Calculations on an O atom (neighbours Ga at 1.79 Å (which has 4 O), In at 2.09 Å (6 O); 3.47 Å from the defect) at an O vacancy (charge +2; the missing O was bonded to 1 In, 1 Ga and 1 Zn; nearest metals In at 2.8 Å, Zn at 2.9 Å, Ga at 3.1 Å, In at 3.3 Å and Ga at 3.5 Å) in amorphous InGaZnO_x (In/Ga/Zn molar ratio 2/3/1) (1 eV smearing, energy calibration from the experimental ZnO peak position) with r2SCAN with a full core hole (remark: not checked against measurements; a learned potential made the glass; includes a lasting rearrangement of the glass) yield a σ_peak (O K-edge absorption, 1st of 3 peaks) of 1.05 Mb, a cross section at the 2nd of 3 maxima in the O K-edge NEXAFS of 0.70 Mb and a photoabsorption cross-section σ at the 3rd of 3 O K-edge peaks of 0.45 Mb.
With PBEsol on r2SCAN geometries, we obtain for substitutional Bi (BiW) in wolfram in #223 (lowest-energy inequivalent site) (remark: not checked against measurements) a solution energy of Bi relative to bulk Bi of 3.45 eV.
Calculations on W at the Σ17 (410)[001] symmetric tilt grain boundary in fcc Cu (on Cu sites, solute coverage 1.26 atoms/nm²) with LAK + Landauer transport (remark: the same calculation in r2SCAN missed its lab check on pure metals' clean boundaries; may not be converged) yield an excess specific resistance relative to the clean boundary of 0.273 fΩ m², a specific resistance of 0.406 fΩ m², a mean probability of electron backscattering at the interface of 31.5 % and a Landauer conductance per unit cross-sectional area of 0.7759 ×10¹⁵ S/m².
Calculations on an O atom (bonded to 1 Ga and 2 Zn; 3.98 Å from the defect) at an O vacancy with one H 2.1 Å away (charge +1; as H on metal; the missing O was bonded to 3 Ga; the metals nearest to the vacant site are Ga at 1.9 Å, Ga at 2.2 Å, Ga at 2.4 Å, Zn at 2.6 Å and Zn at 2.7 Å) in amorphous Ga-Zn oxide (Ga:Zn = 1:2) with HSE06 on r2SCAN geometries (remark: such values missed their lab check; a learned potential made the glass) yield a nuclear quadrupole coupling constant C_Q of ¹⁷O of 5.28 MHz.
Calculations on the aqueous reaction H15FSi10 (SMILES F[Si]12[SiH2][SiH]3[SiH2][SiH]([SiH2][SiH]([SiH2]3)[SiH2]1)[SiH2]2) + HOCl → HCl + H15FOSi10 (SMILES F[Si]12O[SiH2][SiH]3[SiH2][SiH]([SiH2][SiH]([SiH2]3)[SiH2]1)[SiH2]2) (undissociated molecules at 1 mol/L in pure water, no explicit solvent) with DLPNO-CCSD(T)/CBS//B3LYP-D4 plus ωB97M-V/SMD solvation (remark: checked against only a few measurements) yield a Gibbs free energy change for the reaction at 25 °C of -415.3 kJ/mol.
With DD-r2SCAN, we obtain for the Co-C pair (Coᵢ–C_Si) in elemental silicon-I (ground-state structure at each charge state q) a lowest principal elastic dipole moment at charge 0 (positive sign: defect expands the lattice) of -18.7 eV, an intermediate eigenvalue of the elastic dipole tensor in charge state 0 (positive for lattice expansion) of -15.1 eV and a P_1 in the 0 charge state (elastic dipole principal values ordered P_1 ≥ P_2 ≥ P_3, positive for dilatation of the crystal) of -10.5 eV.
With r2SCAN on HSE06 geometries, we obtain for Ag on Zn's site next to a vacancy of Zn in wurtzite ZnO in P63mc (charge +1, spin 1, about C1 symmetry, nucleus: O with 3 Zn at 1.92 to 1.93 Å, 3.45 Å from the atom with the most spin) (remark: the ground state is unsure) an eQV_zz/h at the ¹⁷O nucleus of 1.39 MHz and a net spin within the atom's Voronoi cell of 0.113 electrons.
With TASK, we obtain for interstitial H near the interface of SiO2 on relaxed Si0.25Ge0.75(001) (2.8 Å from interface 2 in a-SiO₂, bonded to 1 Ge for q = +1 and to 1 H for q = -1) (remark: one site in one model; the defect moves or rebonds away from this site; its depth differs with its charge; the same calculation in HSE06 missed its lab check) a defect effective U parameter centered on charge state 0 of 1.04 eV.
With RPBE//r2SCAN+rVV10, we obtain for initially unpassivated 4H-SiC(112̄0) with 1.9 nm⁻² adsorbed Br (1.07 nm² slab cell) (remark: r2SCAN+rVV10 missed its lab check on level shifts) a change in vacuum level on surface modification, aligned to the potential in the slab interior of 0.04 eV.
Calculations on a Ga atom (bonded to 4 O; to 5 O without the defect; 2.53 Å from the defect) at an O vacancy with one H 2.1 Å away (charge -1; as H on metal; the missing O was bonded to 1 In and 2 Ga; the metals nearest to the vacant site are Ga at 1.4 Å, In at 1.7 Å, Ga at 2.5 Å, Ga at 3.4 Å and Ga at 3.4 Å) in amorphous In-Ga oxide (In:Ga = 1:1) with DFT (r2SCAN) (remark: not checked against measurements; a learned potential made the glass; the structure isn't a minimum in HSE06; metals trap two of the electrons, and in HSE06 such forms are almost never as stable as charge +1; without the cell's charged background, about 0.2 eV higher per unit of positive charge; with the core hole its sign may differ) yield an initial-state Ga 1s core-level binding energy shift relative to the Ga average in the defect-free film of 0.29 eV and an initial-state Ga 1s core-level binding energy shift relative to the same atom in the defect-free structure of 0.31 eV.
Calculations on the reaction O-Zr(NEtMe)3* + H2O → O-Zr(NEtMe)2(OH)* + HNEtMe (co-reactant's ligand exchange; following O-H* + Zr(NEtMe)4 → O-Zr(NEtMe)3* + HNEtMe; the grafted Zr is bonded to one O and one OH of the surface) on amorphous Ta₂O₅ with 4.7×10¹⁴ OH/cm² (in-plane supercell area 1.27 nm²) with ωB97M-V//r2SCAN+rVV10 (remark: not checked against measurements; one patch of a glass that a learned potential made; other bonds change too) yield a ΔE_rxn from the separated reactants to the separated products of -0.26 eV, a reaction energy to the adsorbed product state, referenced to the separated reactants, before desorption of -1.31 eV and an E_des (product) of 1.06 eV.
Calculations on the aqueous reaction H3PO4 + H8O7Si5 (SMILES O[Si]12O[SiH2]O[SiH](O[SiH2]O1)O[SiH2]O2) → H2O + H9O10PSi5 (SMILES O=P(O)(O)O[Si]12O[SiH2]O[SiH](O[SiH2]O1)O[SiH2]O2) (undissociated solutes at 1 mol L⁻¹ in pure water, no explicit solvent molecules) with DLPNO-CCSD(T)/CBS//B3LYP-D4 plus ωB97M-V/SMD solvation (remark: checked against only a few measurements) yield a Gibbs free energy change for the reaction at 25 °C of 14.9 kJ/mol.
Calculations on the aqueous cleavage of the Sc-O bond of Sc(OH)2(H2O)-OSi(OH)3 (a cluster model of a silicate of Sc) by H2O2 (keeping its O-O bond) (3 further explicit waters, etchant at 1 mol/L, a path on which the metal first binds the new group) with r2SCAN-D4/SMD//B3LYP-D4 (remark: this method missed its lab check; includes the metal's uptake of water; the metal may hold too few waters; forms with a further bridge, which can be much lower, were left out) yield a complexation free energy at 25 °C (reactant complex minus separated reactants) of -59.3 kJ/mol, a first transition-state free energy referenced to the reactants at infinite separation (scandium–oxygen bond formation, 25 °C) of -25.3 kJ/mol, a G_rel of the 1st intermediate (intact bond, new metal-bound group other than H2O, T = 25 °C, referenced to separated reactants) of -46.4 kJ/mol, a G(TS2, 2 H transfers) − G(separated reactants) at 25 °C of -40.3 kJ/mol, a Gibbs free energy of the second intermediate (bond intact, new non-water ligand on the metal) relative to the separated reactants at 25 °C of -66.5 kJ/mol and a G(TS3, 2 H transfers) − ΣG(isolated reactants) at 25 °C of -44.3 kJ/mol.
With RPBE on rescaled r2SCAN geometries, we obtain for a free-standing 1.84 nm thick (10-10) film of Cu2Al3 in P-3m1 (16 atomic layers, both faces Al-terminated, 300 K, current along [0001]) (remark: not checked against measurements) a ballistic conductance per unit width of 9.74 G₀/nm, a ballistic conductance per unit area of 0.401 ×10¹⁵ S/m², a ballistic conductance per area normalized to the bulk value of 0.654 and a fraction of bulk conductivity at the same constant scattering time of 0.426.
Calculations on tetragonal (P42/nmc) HfO2 with Ba on 6.25% of the cation sites and compensating vacancies on 3.12% of the O sites (clamped to the polar phase's (001) plane at -2% biaxial strain, in its own lowest orientation, one quasi-random Hf30Ba2O62 cell) with DFT (LDA) (remark: the same calculation in r2SCAN+rVV10 missed its lab check; the tetragonal cell is distorted, and is tetragonal only on average) yield a total energy difference with respect to the Pca2_1 ferroelectric film of 0.5 meV per formula unit.
With TASK on r2SCAN+rVV10 geometries, we obtain for the short-circuited CoSi₂/o-Hf₀.₅Zr₀.₅O₂/CoSi₂ heterostructure (polar Pca2_1 phase, Si-terminated electrodes, all layers (001)-oriented) (8 cation planes thick, ordered alloy, fluorite-type CoSi2 strained to fit the film, abrupt single-domain model, polarization counted from cubic fluorite, with 1/2 F added for each outermost cation at its top interface, polarized toward the top interface) (remark: not checked against measurements; the electrode is strained by up to 5.1%) an out-of-plane electric field E_film (negative if opposed to the polarization P) of 0.0 MV/cm.
Calculations on NbCl5 adsorbed on Si-terminated NbSi2(10-12) precovered with 3.3 N(CH3)2 per nm² (1.53 nm² cell) with RPBE//rev-vdW-DF2 (remark: the same calculation in rev-vdW-DF2 missed its lab check on clean surfaces; the layer rearranges into a higher form than its reference, and a lower one may exist; it may split as it lands; the search may have missed a lower arrangement of the layer) yield an adsorption energy difference from the bare surface (positive if weaker) of 1.99 eV.
With LAK on r2SCAN geometries, we obtain for the F-43m AlP host with germanium incorporated at 1.56% of the aluminum lattice positions (3.8×10²⁰ cm⁻³) (neutral dopants in a periodic supercell, undoped r2SCAN lattice parameters, without SOC) (remark: not checked against measurements; dopant states pin the Fermi level, so the carrier count is an estimate) a Fermi level relative to the conduction band minimum of 0.107 eV.
Calculations on Hf on the Ga site (HfGa) in zinc-blende gallium(III) phosphide in #216 (charge 0, spin 1/2, about D2 symmetry, nucleus: Ga with 4 P at 2.35 to 2.36 Å, 3.9 Å from the atom with the most spin, mean of 4 alike, the lower in isotropic coupling's size of 2 such) with PBEsol on HSE06 geometries yield a net spin within the atom's Voronoi cell of 0.005 electrons.
With DFT (r2SCAN), we obtain for a Ga atom (with a share of the trapped electrons; neighbours O at 1.89, 1.91 and 1.96 Å; nearest metal Ga at 2.50 Å; 1.57 Å from the defect) at an O vacancy (charge 0; the missing O was bonded to 3 Ga; nearest metals Ga at 1.6 Å, Ga at 1.6 Å, Ga at 2.9 Å, Zn at 3.7 Å and Ga at 3.7 Å) in a-Ga-Zn-O (cation ratio Ga:Zn = 5:1) (remark: such values missed their lab check; a learned potential made the glass) a C_Q (e²qQ/h) of ⁷¹Ga of -28.6 MHz and an EFG asymmetry parameter η of 0.35.
Calculations on polar orthorhombic HfO₂ (space group Pca2_1) with 6.25% of the cations replaced by La and 6.25% by V (zero pressure, single Hf₂₈La₂V₂O₆₄ SQS realization, lowest switching path found with all atoms free to move independently, 32 f.u.) with r2SCAN+rVV10 (remark: not checked against measurements; the path passes a structure below both polar states) yield a ferroelectric switching energy barrier of 5.8 meV per formula unit.
Calculations on Cd on the Sn site (CdSn) in tetragonal rutile stannic oxide (ground-state structure at each charge state q) with hybrid DFT (HSE06) (remark: the supercell may bias an open shell's anisotropy; not checked against measurements) yield a slope of the defect formation energy versus biaxial strain in the (001) plane (tensile positive) for charge state 0 of -40 meV/% and a dE_f/dε (uniaxial stress ∥ [100], tensile ε > 0, q = 0) of -8 meV/%.
Calculations on an O atom (bonded to 2 In and 2 Zn at 1.94 to 2.40 Å) in amorphous In-Ga-Zn oxide (In:Ga:Zn = 3:1:1) (defect-free, quenched sample 8) with HSE06 on r2SCAN geometries (remark: such values missed their lab check; a learned potential made the glass) yield a nuclear quadrupole coupling constant C_Q of ¹⁷O of 3.15 MHz.
With DFT (r2SCAN), we obtain for an O atom (bonded to 2 In and 1 Zn; 3.17 Å from the defect) at interstitial H (charge -1; as H on metal; nearest metals In at 1.8 Å, In at 1.9 Å, In at 3.0 Å, In at 3.4 Å and Zn at 3.7 Å) in a-In-Zn-O (cation ratio In:Zn = 2:1) (remark: not checked against measurements; a learned potential made the glass; usually not the lowest form at this charge; includes a lasting rearrangement of the glass; without the cell's charged background, about 0.2 eV higher per unit of positive charge; with the core hole its sign may differ) an initial-state O 1s core-level binding energy shift relative to the O average in the defect-free film of 0.15 eV and an initial-state O 1s core-level binding energy shift relative to the same atom in the defect-free structure of 0.12 eV.
With harmonic transition-state theory on optB88-vdW//rev-vdW-DF2, we obtain for the reaction HCOOH* → HCO* + OH* on Mo(110) precovered with 2.3 (Cp) per nm² (slab cell with a surface area of 1.75 nm²) (remark: the same calculation in rev-vdW-DF2 missed its lab check on clean surfaces' barriers; any barrier to entering the layer is left out) a log₁₀ of the reaction probability per gas-surface collision at 300 °C, without blocking by the layer of 0.0.
With ωB97X-D3(BJ), we obtain for the transition state of the gas-phase protolysis MoCl4 + CH3CH2OH → Mo(CH3CH2O)Cl3 + HCl (triplet path) an interatomic distance R(Mo-Cl) of the cleaving bond of 2.60 Å, a Mayer bond order for the Mo-Cl bond being cleaved of 0.51, an interatomic distance R(H-O) of the cleaving bond of 1.32 Å, a Mayer bond order for the H-O bond being cleaved of 0.28, a r(Mo–O) for the bond being formed of 1.93 Å and a Mayer bond order (MBO) of the Mo–O bond being formed of 0.76.
With HISS, we obtain for an N dangling bond (backed by two Si) with S in place of the N near the interface of Si₂N₂O on Si(001) (3.2 Å deep in a-Si₂N₂O, measured from interface 2) (remark: one site in one model; shallow levels aren't counted) a charge state stable for all Fermi levels in the Si band gap of 0.00 e.
Calculations on Sn-O bond cleavage of the Sn(OH)₃-OIn(OH)₂(H₂O) cluster for an oxide of In, Ga, Zn or Sn such as IGZO or ITO, by HF in aqueous solution (with 3 extra explicit water molecules and 1 M etchant, route where the new group first attaches to the metal) with PBE0-D3(BJ)/SMD//B3LYP-D4 (remark: this method missed its lab check; includes the metal's uptake of water; the metal may hold too few waters; forms with a further bridge, which can be much lower, were left out) yield a complexation free energy at 25 °C (reactant complex minus separated reactants) of -85.3 kJ/mol, a first transition-state free energy referenced to the reactants at infinite separation (tin–fluorine bond formation, 25 °C) of -47.5 kJ/mol and a product-complex free energy at 25 °C, referenced to the free reactants of -81.5 kJ/mol.
Calculations on an O atom (bonded to 3 In; to 4 In without the defect; 2.33 Å from the defect) at an O vacancy (charge +2; the missing O was bonded to 4 In; nearest metals In at 2.2 Å, In at 2.2 Å, In at 2.4 Å, In at 2.4 Å and In at 3.0 Å) in a-In-Zn-O (cation ratio In:Zn = 5:1) with DFT (r2SCAN) (remark: such values missed their lab check; a learned potential made the glass) yield a nuclear quadrupole coupling constant C_Q of ¹⁷O of 2.88 MHz and an EFG asymmetry parameter η of 0.45.
Calculations on hydroxylated MgO(111) with 3.3 of its 13.1 bridging OH groups per nm² replaced by F (0.92 nm² slab cell) with r2SCAN+rVV10 (remark: from a provisional projection) yield a baseline mean ICOHP per surviving Mg–O back bond, prior to modification, surface Mg that goes on to bond 1 added F of -1.42 eV and a final-state average ICOHP of the unbroken back bonds to O of surface Mg atoms having 1 added F neighbors of -1.42 eV.
With r2SCAN+rVV10, we obtain for the etch step *Al + *OH + HBr(g) → *Al-Br + H2O(g) (HBr turning OH into H2O; once the site has reacted with 1 HBr) on clean amorphous Al₂O₃ surface (at a site with one Al that starts bonded to O at 1.78, O at 1.78, O at 1.86, O at 1.89 and O at 1.90 Å, 1.11 nm² cell) (remark: one patch of a glass that a learned potential made) a position of the slab's highest occupied electronic level after the step and loss of any gaseous product (vacuum level set to zero) of -7.36 eV, a lowest unoccupied energy level of the slab relative to vacuum after the reaction step and removal of any gaseous product of -3.29 eV and a dipole moment change Δμ_z per cell (z pointing out of the surface, after minus before the step, any volatile product removed) of -0.11 e Å.
Calculations on *Ni(CO)₂ → *Ni(CO) + *CO on the Al-terminated (100) facet of NiAl with optB88-vdW//rev-vdW-DF2 (remark: the same calculation in rev-vdW-DF2 missed its lab check) yield an activation energy from the adsorbed reactant of 0.66 eV.